We ran r2SCAN on a Zn atom (bonded to 4 O and 1 H; to 4 O without the defect; 2.12 Å from the defect) at interstitial H (charge -1; as H on metal; nearest metals Zn at 1.8 Å, In at 2.0 Å, Zn at 2.1 Å, Ga at 3.1 Å and Ga at 3.4 Å) in non-crystalline InGaZnO4 formed by cooling at 3 kelvin per picosecond (remark: such values missed their lab check; a learned potential made the glass; usually not the lowest form at this charge; includes a lasting rearrangement of the glass) and found that its ⁶⁷Zn NQCC (C_Q) is 31.8 MHz and its quadrupolar asymmetry is 0.27.